Simulation summary

TiSiN₂O in Cm was studied in HSE06, where its theoretical smallest direct gap equals 3.390 eV.
Cu₂AlGaO₄ in P3̄m1 was studied in PBE (remark: doubtful), where its hole mass (harmonic mean over directions) equals 7.274 m_e.